DFT results

crystal & symmetry & functional & result \\
\hline
Ca1 Ge6 Mn4 & I-42m, no. 121 & vdW-DF-C09 & density of states within about 0.4 eV of the Fermi energy 0.708 states/eV per atom; spin polarisation of the electronic states near the Fermi level -35.13 %; largest local magnetic moment (spin contribution) 1.456 μB \\
L12 Pt3Al & - & r2SCAN+SOC & density of states within about 0.4 eV of the Fermi energy 0.567 states/eV per atom \\